DFT results

| Crystal | Space group | Method | Remark | Highest optical phonon frequency at Γ [1/cm] |
|---|---|---|---|---|
| La$_{5}$NO$_{2}$S$_{4}$ | C2/m, no. 12 | r2SCAN meta-GGA | without LO-TO splitting | 514 |
| Ca3MgMnO6 | R-3c | r²SCAN+U | without LO-TO splitting | 676 |
| Ca$_{2}$SnO$_{4}$ (calcium orthostannate) | Cmce, no. 64 | r2SCAN meta-GGA | has imaginary modes; without LO-TO splitting | 753 |
| MgCd2S3 | Cmc21 | r2SCAN meta-GGA | without LO-TO splitting | 341 |
| CsTe$_{3}$TmZn | Cmcm, no. 63 | r²SCAN+rVV10 | without LO-TO splitting | 192 |
| NiPdGe | P4/nmm | r2SCAN meta-GGA | without LO-TO splitting | 291 |
| CuK$_{2}$S$_{4}$V | Fddd, no. 70 | r²SCAN+rVV10 | without LO-TO splitting | 492 |
| NPSr$_{3}$ | Pm-3m, no. 221 | r²SCAN+rVV10 | without LO-TO splitting | 293 |
| BiNbO$_{6}$Ti | P1, no. 1 | r2SCAN meta-GGA | without LO-TO splitting | 853 |
| As$_{4}$In$_{2}$SnZn | I-42m, no. 121 | r²SCAN+rVV10 | without LO-TO splitting | 236 |
| La$_{2}$SrTe$_{4}$ | I-42d, no. 122 | r²SCAN+rVV10 | without LO-TO splitting | 136 |
| As$_{2}$Ba$_{2}$O$_{9}$Te | P-1, no. 2 | r2SCAN meta-GGA | without LO-TO splitting | 915 |
| Ga$_{2}$Mg$_{3}$Se$_{6}$ | R3, no. 146 | r²SCAN+rVV10 | without LO-TO splitting | 348 |
| CrZrO4 | P2/c | r²SCAN+U | without LO-TO splitting | 759 |
| CuZnGaSe3 | Cm | r2SCAN meta-GGA | without LO-TO splitting | 263 |
| BaGeO$_{5}$Zr | C2/c, no. 15 | r2SCAN meta-GGA | without LO-TO splitting | 844 |
| Cu$_{2}$LuSi$_{2}$ | I4/mmm, no. 139 | r2SCAN meta-GGA | without LO-TO splitting | 486 |
| CrFInO$_{4}$ | C2/m, no. 12 | r2SCAN meta-GGA | has imaginary modes; without LO-TO splitting | 991 |
| LiInMo$_{2}$O$_{8}$ (lithium indium molybdate) | C2/c, no. 15 | r2SCAN meta-GGA | without LO-TO splitting | 988 |
| IrSnV | F-43m, no. 216 | r2SCAN meta-GGA | without LO-TO splitting | 204 |
| BiSiTe3 | P-31m | r²SCAN+rVV10 | without LO-TO splitting | 496 |
| AlFeS$_{7}$Y$_{3}$ | P6$_{3}$, no. 173 | r2SCAN meta-GGA | without LO-TO splitting | 484 |
| H$_{6}$NaRuY | F-43m, no. 216 | r2SCAN meta-GGA | without LO-TO splitting | 1892 |
| BaBiF$_{6}$ | P4$_{2}$/mcm, no. 132 | r2SCAN meta-GGA | has imaginary modes; without LO-TO splitting | 500 |